First-principles data

- Mg4HfAg5 (P4/mmm): DFT-r2SCAN bulk modulus B 79 GPa
- Sc$_{3}$Ru$_{4}$Sb (R$\bar{3}$m): DFT-r2SCAN bulk modulus B 170 GPa
- BaHgS$_{2}$ (Pmc2$_{1}$): r2SCAN+rVV10 bulk modulus B 42 GPa
- Mg$_{4}$TiZn$_{5}$ (P4/mmm): DFT-r2SCAN bulk modulus B 66 GPa